formula  symmetry  method  result  experiment
Sc-Ni-Pd compound Sc2NiPd  #225  DFT (r2SCAN)  density 6.30 g/cm³; energy above competing phases 20 meV/atom; cohesive energy 4.87 eV/atom; states at Fermi level 0.62 per eV per atom  -
lanthanum rhodium carbide LaRhC2  #38  r2SCAN+rVV10  density 7.41 g/cm³; energy above competing phases 20 meV/atom; cohesive energy 6.80 eV/atom; states at Fermi level 0.15 per eV per atom  -
Ni-Rh-Be compound NiRhBe2  #225  DFT (PBEsol)  density 7.83 g/cm³; states at Fermi level 0.28 per eV per atom  -
sodium tin antimonide NaSnSb  #186  r2SCAN+rVV10  density 4.67 g/cm³; energy above competing phases -16 meV/atom; cohesive energy 2.77 eV/atom  -
lithium nitride LiN2  #194  DFT (r2SCAN)  density 2.06 g/cm³; cohesive energy 4.00 eV/atom; states at Fermi level 0.353 per eV per atom  -
zirconium technetium phosphide ZrTcP  #189  DFT (r2SCAN)  density 7.89 g/cm³; energy above competing phases -124 meV/atom; cohesive energy 6.27 eV/atom; states at Fermi level 0.51 per eV per atom  -
calcium osmium hydride CaOsH8  #89  DFT (r2SCAN)  density 4.44 g/cm³; energy above competing phases 159 meV/atom; cohesive energy 3.05 eV/atom  -
lithium barium tin sulfide Li2BaSnS4  #121  r2SCAN+rVV10  density 3.51 g/cm³; cohesive energy 4.12 eV/atom  density = 3.52 g/cm³ (tetragonal, calculated from X-ray cell)
LiAuF6  R-3  DFT (r2SCAN)  density 5.44 g/cm³; energy above competing phases -121 meV/atom; cohesive energy 2.92 eV/atom  -
calcite-type indium orthoborate  -  r2SCAN+rVV10  density 5.54 g/cm³; energy above competing phases -93 meV/atom; cohesive energy 5.84 eV/atom  -
Pt-Au-Al compound PtAuAl4  #166  DFT (r2SCAN)  density 7.84 g/cm³; cohesive energy 4.64 eV/atom; states at Fermi level 0.34 per eV per atom  -
ordered Zr0.5Ti0.5Te2  #10  r2SCAN+D4  density 6.08 g/cm³; energy above competing phases 15 meV/atom; states at Fermi level 0.32 per eV per atom  -
AlSiTe3  #162  r2SCAN+D4  density 4.95 g/cm³; energy above competing phases -21 meV/atom  -
scandium zirconium indium nitride ScZrInN  #187  DFT (r2SCAN)  density 6.36 g/cm³; cohesive energy 5.53 eV/atom; states at Fermi level 0.236 per eV per atom  -
Mg-Pt-Ga compound Mg4Pt4Ga  #139  DFT (PBE)  density 10.75 g/cm³; energy above competing phases 106 meV/atom; cohesive energy 4.12 eV/atom; states at Fermi level 0.31 per eV per atom  -
nickel indium tin selenide Ni3InSnSe2  #166  DFT (r2SCAN)  density 7.88 g/cm³; energy above competing phases 64 meV/atom; cohesive energy 3.85 eV/atom; states at Fermi level 0.49 per eV per atom  -
palladium platinum phosphide PdPtP4  #2  DFT (r2SCAN)  density 7.10 g/cm³; energy above competing phases 191 meV/atom; cohesive energy 4.34 eV/atom; states at Fermi level 0.13 per eV per atom  -
Yb-Zn-Ga compound YbZn2Ga2  #139  DFT (r2SCAN)  density 8.10 g/cm³; energy above competing phases -17 meV/atom; cohesive energy 2.58 eV/atom; states at Fermi level 0.47 per eV per atom  -
AgAsO5Ti  #33  DFT (r2SCAN)  density 4.69 g/cm³; energy above competing phases 11 meV/atom; cohesive energy 4.95 eV/atom  -
La-Yb-Th compound La2YbTh2  #166  DFT (r2SCAN)  density 8.75 g/cm³; energy above competing phases 25 meV/atom; cohesive energy 4.34 eV/atom; states at Fermi level 1.05 per eV per atom  -
thorium iridium platinum boride ThIr2PtB2  #65  r2SCAN+rVV10  density 16.43 g/cm³; energy above competing phases 114 meV/atom; cohesive energy 7.40 eV/atom; states at Fermi level 0.31 per eV per atom  -
Li-Mg-In compound LiMg2In2  #63  DFT (r2SCAN)  density 4.40 g/cm³; energy above competing phases 15 meV/atom; cohesive energy 2.17 eV/atom; states at Fermi level 0.27 per eV per atom  -
SrGa2 (strontium digallide)  #191  DFT (r2SCAN)  density 4.90 g/cm³; energy above competing phases -55 meV/atom; cohesive energy 3.09 eV/atom; states at Fermi level 0.39 per eV per atom  -
Nb4MoSb4  I4/m  DFT (r2SCAN)  density 8.29 g/cm³; energy above competing phases 11 meV/atom; cohesive energy 4.92 eV/atom; states at Fermi level 0.43 per eV per atom  -
lanthanum lutetium fluoride La5LuF18  #1  DFT (PBEsol)  density 6.45 g/cm³  -
HSiY  #141  DFT (r2SCAN)  density 4.35 g/cm³; energy above competing phases 9 meV/atom; states at Fermi level 0.18 per eV per atom  -
WO3 (tungsten(VI) oxide)  #107  r2SCAN+D4  density 5.96 g/cm³; energy above competing phases 151 meV/atom  WO3 (α): density = 7.29 g/cm³ (theoretical (X-ray) density)
manganese arsenide MnAs2  #24  r2SCAN+rVV10  density 5.24 g/cm³; energy above competing phases 169 meV/atom; cohesive energy 3.33 eV/atom  -
Ba-Pd-Zn compound BaPd3Zn2  #191  DFT (r2SCAN)  density 8.57 g/cm³; energy above competing phases -57 meV/atom; cohesive energy 3.54 eV/atom; states at Fermi level 0.28 per eV per atom  -
N3PTi  #26  DFT (r2SCAN)  density 3.35 g/cm³; cohesive energy 5.49 eV/atom  -
NbCl3 (niobium trichloride)  #189  rev-vdW-DF2  density 3.33 g/cm³; energy above competing phases 109 meV/atom  NbCl3 (phase not stated): density = 3.61 g/cm³ (293 K)
CrSSe  #12  r2SCAN+rVV10  density 4.74 g/cm³; cohesive energy 3.96 eV/atom  -